a-SiO2 (4.1 OH/nm²), reaction O-H* + Ru(cymene)(chd) → O-Ru(chd)(cymene·H)* (Ru(cymene)(chd) = (1,3-cyclohexadiene)(p-cymene)ruthenium), lateral cell area 1.45 nm², under 10 Pa of gas / transition-state theory on HSE06-D3(BJ)//r²SCAN+rVV10 (remark: r2SCAN+rVV10 missed its lab check on sticking probabilities; a lower path may exist; one patch of a glass that a learned potential made; the adsorbed and transition states count from slightly different forms of the surface; the reference surface relaxed to a lower form; the slab has a lower form; with estimated vibrations) / log10 of the rate constant from the adsorbed state in s⁻¹ at 250 °C: -2.7
gaseous In(NEtMe)3, name: tris(ethylmethylamido)indium / ωB97X-D3(BJ) / zero-point vibrational energy: 9.024 eV
SrTiO3 (perovskite, 4 f.u. cell, 1 Hf in place of Ti), (110) film biaxially strained by +2%, space group P1, axes apc ≤ bpc, single-domain state at 0 K, mechanically clamped / DFT-PBEsol (remark: the same calculation in r2SCAN+rVV10 missed its lab check; a very soft mode makes the permittivity uncertain normal to the film; for one orientation of the dopants; the cell is polar, so this may be a frozen ferroelectric's response; omits the quantum motion that keeps real SrTiO3 non-polar) / smallest eigenvalue of the static dielectric tensor: 47.8 / second-largest eigenvalue of the total (electronic + ionic) dielectric tensor: 69.8 / ε_static (largest eigenvalue): 95.4
splitting of AsBr(g) into atomic arsenic and atomic bromine / r²SCAN-D4//ωB97X-D3(BJ) (remark: not checked against measurements) / bond dissociation energy D_0: 2.81 eV
Gd-doped monoclinic ZrO2 (P21/c) with Gd on 6.25% of cation sites and charge-compensating vacancies on 1.56% of O sites, relaxed lattice parameters and positions (zero stress), one Zr30Gd2O63 SQS, no configurational averaging / DFT-r2SCAN / mean static relative permittivity at constant strain: 19.9 / lowest principal static κ at fixed strain: 16.9 / middle eigenvalue of the static dielectric tensor at fixed strain: 20.5 / maximum principal value of the clamped static dielectric tensor (constant strain): 22.2
substitutional H on an O site (H_O) in amorphous InGaZnO4 quenched at 3 K/ps, Ga–H–Zn bridge in charge state +1, Ga–H 1.56 Å, H–Zn 2.23 Å, min. H···O separation 2.52 Å / DFT-r2SCAN (remark: a learned potential made the glass; this method's wavenumbers just missed their lab check) / top harmonic frequency among the H vibrations: 1901 1/cm / net Bader charge of H: -0.41 e
Si(nPr)Cl3 adsorbed on Ru(0001), with a full layer of H in fcc hollows, non-dissociative adsorption, θ = 0.99 nm⁻² / r²SCAN+rVV10 / net atoms-in-molecules (Bader) charge on the adsorbate: -0.03 e / work function change upon adsorption: 0.06 eV
CH2CCCCH2(a) → CH2CCCCH(a) + H(a) on CoSi2(110)-Co/Si / r²SCAN+rVV10//rev-vdW-DF2 (remark: the same calculation in rev-vdW-DF2 missed its lab check) / activation energy (Ea) relative to the adsorbed reactant state: 0.55 eV / ETS relative to the gas-phase reactant: -3.17 eV
CFO(a) → CO(a) + F(a) on the Rh(211) facet / r²SCAN+rVV10//rev-vdW-DF2 (remark: the same calculation in rev-vdW-DF2 missed its lab check; the saddle is mainly another motion than the bond's breaking; the slab's lower magnetic state isn't used) / activation energy (Ea) relative to the adsorbed reactant state: 0.43 eV
Mo(110) with adsorbed Mo(C2H5)F / rev-vdW-DF2 / net QTAIM charge on the adsorbate: -0.59 e / adsorbate-induced work function change, one adsorbate per 1.12 nm²: -0.51 eV / highest harmonic vibrational frequency of the adsorbate: 2988 1/cm
originally bare RuO2(110) in which 3.4 O per nm² were replaced by 2 Cl apiece, lateral cell area of 1.18 nm² / RPBE//r²SCAN+rVV10 (remark: its electronic state is in doubt) / vacuum level relative to the Fermi level: 6.31 eV / work-function difference, modified minus unmodified surface: 0.96 eV
Pt(MeCp)Me3 adsorbed on β-Si3N4(0001) with 6.0 F and 6.0 NH per nm², non-dissociative adsorption, θ = 0.67 nm⁻² / HSE06-D3//r²SCAN+rVV10 (remark: not checked against measurements) / E_slab+ads − E_slab − E_ads,free: -0.67 eV
hafnium substituted on the zirconium site at the 180° domain wall on (010) in ferroelectric Pca2_1 ZrO2, sign-flipped tetragonal distortion, zero polar-layer shift, Pbca-like at the wall, q = 0, defect at x = 0, y = 0, z = 0 of the nonpolar parent cell, areal density 1/(54 Å²) on the wall, wall migration with oxygen passing through the plane of cations / LDA on r²SCAN+rVV10 geometries (remark: not checked against measurements) / domain-wall step barrier through the defect, easier direction: 0.732 eV / energy barrier for the DW to step through the point defect, hard direction of motion: 0.739 eV / overall energy barrier for the domain wall to pass the defect, easier direction: 0.734 eV / ΔE_barrier for the DW to pass the defect, overall, harder direction: 0.739 eV / ΔE‡ for motion of the undefected domain wall, same area of wall: 0.690 eV
elementary step CNH* → CN* + H* on β-Mo2N(001) (Mo/N termination) / harmonic transition-state theory on RPBE//rev-vdW-DF2 / base-10 logarithm of the per-site reverse rate constant in s⁻¹ at 300 °C and unit coverages: 3.6
the gas-phase dissociation Ga(NCO)3 → Ga(NCO)2 + NCO / PBE0-D3(BJ)//ωB97X-D3(BJ) (remark: not checked against measurements) / bond dissociation energy D_0: 4.13 eV
Al–O bond cleavage in Al(OH)2(H2O)-OAl(OH)2(H2O) (a cluster model of Al2O3) by HBr in aqueous solution, adduct-free direct pathway, 1 M etchant as a preformed complex, 3 added explicit waters / B3LYP-D4/C-PCM (remark: this method missed its lab check; the metal has fewer neighbors than in many solids, so may react far more easily than its film; the metal may hold too few waters; ωB97M-V's barriers on metals are below measured ones; forms with a further bridge, which can be much lower, were left out) / free-energy increase ΔG at 25 °C between the two states identified by ωB97M-V as setting the barrier: 60.9 kJ mol⁻¹